Simulation summary

crystal	space group	theory	result
Ir4Al2InSn3	Pm, #6	r2SCAN	mean distance from In to its 6 nearest neighbours 2.830 Å; mean distance from Al to its 6 nearest neighbours 2.699 Å
OsInO4	P2_1/c, #14	r2SCAN	mean distance from In to its 6 nearest neighbours 2.165 Å
InTaO4	C2/m	r2SCAN	mean distance from In to its 6 nearest neighbours 2.182 Å
Co3In2O8	C2/m, #12	r2SCAN	mean distance from In to its 6 nearest neighbours 2.183 Å
Cu3Sc2InO6	C2/m, #12	HSE06	mean distance from In to its 6 nearest neighbours 2.179 Å; mean distance from Sc to its 6 nearest neighbours 2.124 Å
InGaAl2S4Se2	Cm	HSE06+D3	mean distance from In to its 6 nearest neighbours 2.639 Å; mean distance from Ga to its 6 nearest neighbours 2.524 Å
In3SbTe6	Pm, #6	r²SCAN+D3(BJ)	mean distance from In to its 6 nearest neighbours 3.024 Å; mean distance from Sb to its 6 nearest neighbours 3.063 Å